DFT results

DFT (r2SCAN) run on ordered FeGe0.5Si0.5 (P4/mmm), Ne interstitial defect (remark: with one Fe atom pushed out of its site, for that concentration alone, with the framework broken) finished: binding energy of a single interstitial Ne atom = -7.85 eV
DFT (r2SCAN) run on ordered Hf0.5Zr2.5C2 (C2/m), Ne interstitial defect finished: binding energy of a single interstitial Ne atom = -3.73 eV, volume occupied by a single inserted Ne atom = 8.4 Å3, change in the cell's net magnetic moment due to a single neon interstitial = 0.00 μB
DFT (r2SCAN) run on HfN2Y (R-3m), Ne interstitial defect finished: binding energy of a single interstitial Ne atom = -6.11 eV, volume occupied by a single inserted Ne atom = 12.3 Å3, change in the cell's net magnetic moment due to a single neon interstitial = 0.00 μB
DFT (r2SCAN) run on ordered Zr0.75Ti0.25N (R-3m), Ne interstitial defect finished: binding energy of a single interstitial Ne atom = -7.03 eV, volume occupied by a single inserted Ne atom = 17.5 Å3, change in the cell's net magnetic moment due to a single neon interstitial = 0.00 μB
DFT (r2SCAN) run on Ag3Pd6Te (P21/m), Ne interstitial defect (remark: with the framework broken) finished: binding energy of a single interstitial Ne atom = -3.31 eV
DFT (r2SCAN) run on CoLa3 (Pnma), Ne interstitial defect finished: binding energy of a single interstitial Ne atom = -1.69 eV, volume occupied by a single inserted Ne atom = 19.4 Å3, change in the cell's net magnetic moment due to a single neon interstitial = 1.12 μB
DFT (r2SCAN) run on C4NbTi5 (C2/m), Ne interstitial defect finished: binding energy of a single interstitial Ne atom = -3.90 eV, volume occupied by a single inserted Ne atom = 8.7 Å3, change in the cell's net magnetic moment due to a single neon interstitial = 0.77 μB
DFT (r2SCAN) run on Co2Mn (P-3m1), Ne interstitial defect finished: binding energy of a single interstitial Ne atom = -7.07 eV, volume occupied by a single inserted Ne atom = 22.1 Å3, change in the cell's net magnetic moment due to a single neon interstitial = 1.41 μB
DFT (r2SCAN) run on MnFe7 (I4/mmm), interstitial Ne finished: binding energy of a single interstitial Ne atom = -6.66 eV, volume occupied by a single inserted Ne atom = 22.5 Å3, change in the cell's net magnetic moment due to a single neon interstitial = 1.94 μB
DFT (r2SCAN) run on Co13Pt3 (P-6m2), interstitial Ne finished: binding energy of a single interstitial Ne atom = -6.12 eV, volume occupied by a single inserted Ne atom = 19.3 Å3, change in the cell's net magnetic moment due to a single neon interstitial = 0.45 μB
DFT (r2SCAN) run on alpha-MgPd3 (I4/mmm), Ne interstitial defect (remark: with the framework broken) finished: binding energy of a single interstitial Ne atom = -4.68 eV
DFT (r2SCAN) run on BaMg3Ga2 (C2/m), interstitial Ne finished: binding energy of a single interstitial Ne atom = -0.99 eV, volume occupied by a single inserted Ne atom = 13.3 Å3, change in the cell's net magnetic moment due to a single neon interstitial = 0.00 μB
DFT (r2SCAN) run on B12PrRb (Fm-3m), Ne interstitial defect (remark: 4f moments left out) finished: binding energy of a single interstitial Ne atom = -3.46 eV, volume occupied by a single inserted Ne atom = 11.0 Å3, change in the cell's net magnetic moment due to a single neon interstitial = 0.00 μB
DFT (r2SCAN) run on MnNi4 (I4/m), Ne interstitial defect (remark: with the framework broken) finished: binding energy of a single interstitial Ne atom = -7.22 eV
DFT (r2SCAN) run on HgO3Zn2 (Fdd2), Ne interstitial defect (remark: with the framework broken) finished: binding energy of a single interstitial Ne atom = -2.26 eV
DFT (r2SCAN) run on HfZr5N4 (C2/m), interstitial Ne finished: binding energy of a single interstitial Ne atom = -4.84 eV, volume occupied by a single inserted Ne atom = 9.6 Å3, change in the cell's net magnetic moment due to a single neon interstitial = 0.00 μB
DFT (r2SCAN) run on Fe7Pt6 (R-3m), interstitial Ne (remark: sensitive to the k-mesh) finished: binding energy of a single interstitial Ne atom = -6.11 eV
DFT (r2SCAN) run on Ni6SiB2 (Immm), interstitial Ne finished: binding energy of a single interstitial Ne atom = -6.26 eV, volume occupied by a single inserted Ne atom = 15.9 Å3, change in the cell's net magnetic moment due to a single neon interstitial = 0.00 μB
DFT (r2SCAN) run on C3V4 (Cmmm), Ne interstitial defect finished: binding energy of a single interstitial Ne atom = -5.46 eV, volume occupied by a single inserted Ne atom = 11.1 Å3, change in the cell's net magnetic moment due to a single neon interstitial = 0.00 μB
DFT (r2SCAN) run on HfN5Sc4 (Immm), Ne interstitial defect finished: binding energy of a single interstitial Ne atom = -6.62 eV, volume occupied by a single inserted Ne atom = 13.5 Å3, change in the cell's net magnetic moment due to a single neon interstitial = 0.00 μB
DFT (r2SCAN) run on monoclinic O2Zr, Ne interstitial defect finished: binding energy of a single interstitial Ne atom = -2.55 eV, volume occupied by a single inserted Ne atom = 6.0 Å3, change in the cell's net magnetic moment due to a single neon interstitial = 0.00 μB